{"compound": "alpha-Ge₃N₄", "system": "carbon-for-nitrogen substitution (CN) (site 3 of 4), sublattice concentration 1/16", "method": "PBE", "substitution energy [eV]": 2.2}
{"compound": "ordered In₀.₅Ga₀.₅Se₀.₅Te₀.₅", "space_group": "R3m", "system": "bromine-for-selenium substitution (BrSe), -2.4% biaxial strain in the (0001) plane (indexed on the ordered cell), 1 in 7", "method": "MACE-MPA-0+D3(BJ) (machine-learned potential)", "substitution energy [eV]": -0.2}
{"compound": "La₂Ti₂O₇", "space_group": "Cmc2₁", "system": "cerium-for-lanthanum substitution (CeLa) (7-fold site), sublattice concentration 1/8", "method": "MACE-MPA-0 (machine-learned potential)", "substitution energy [eV]": 0.3}
{"compound": "TiSnSe₄", "space_group": "P3m1", "system": "antimony-for-selenium substitution (SbSe) (site 3 of 4), sublattice concentration 1/16", "method": "SevenNet-l3i5+D3(BJ) (machine-learned potential)", "substitution energy [eV]": 1.5}
{"compound": "GeSc₂Te₄", "system": "Hg on the Sc site in a sheet, 1 out of 8", "method": "PBE", "remark": "doubtful: it includes the strain energy of another functional's geometry", "substitution energy [eV]": 3.1}
{"compound": "pyrophanite (MnTiO₃)", "space_group": "R3̄", "system": "antimony-for-titanium substitution (SbTi), sublattice concentration 1/8", "method": "PBE", "substitution energy [eV]": 6.3}
{"compound": "TiMo₂NbS₈", "space_group": "P3m1", "system": "iron-for-molybdenum substitution (FeMo) (site 2 of 2), sublattice concentration 1/6", "method": "PBE+D3(BJ)", "substitution energy [eV]": 2.8}
{"compound": "2H-MoS2", "space_group": "P63/mmc", "system": "Cl substituting for S, under +1.5% of biaxial strain in the (0001) plane, 1 in 16", "method": "PBE+D2", "remark": "doubtful: it includes the strain energy of another functional's geometry", "substitution energy [eV]": 1.1}